- TiO2 (P6222): RPBE mean electron effective mass 1.19 m_e; vs measured: TiO2 (anatase, I41/amd): electron mass = 1 m_e (single crystal)
- Y₂Ga₃Al₃N₈ (Pm, No. 6), cell parameters taken from In₂Ga₃Al₃N₈: DFT-PBE mean electron effective mass 0.26 m_e